copper cobalt chloride CuCoCl₃ [C2/m]
functional: r²SCAN+U+rVV10
electron effective mass m_e* along the b direction: 7.8 m₀
m_e* (10° from [10−1]): 9.9 m₀
electron m* at 20° relative to the a–b plane normal: 30 m₀

rubidium lanthanum neodymium selenide Rb₄LaNd₃Se₈ [R-3m]
functional: r²SCAN+rVV10
effective mass of electrons in the (001) plane: 0.55 m₀
electron effective mass along c: 0.75 m₀